At the HSE level, a neutral Zr vacancy (site 1 of 2) in Zr2Sn in Pnma (24-atom cell, Zr-rich) (remark: doubtful: it includes the strain energy of another functional's geometry) shows a defect formation energy of 2.4 eV.

According to r²SCAN+D3(BJ)-ATM+SOC, a neutral H interstitial in Ge3C2 in Imm2 (30-atom cell, Ge-rich) (remark: doubtful: it includes the strain energy of another functional's geometry) has a defect formation energy of 1.4 eV.

At the MACE-MPA-0 (machine-learned potential) level, a neutral Mn interstitial in Sc2TiMnSi2 in P-4m2 (24-atom cell, from the pure elements) shows a defect formation energy of 1.4 eV.

According to MACE-MPA-0 (machine-learned potential), a neutral H interstitial in Pb7Se3Te4 in Cm (42-atom cell, from the pure elements) has a defect formation energy of 0.8 eV.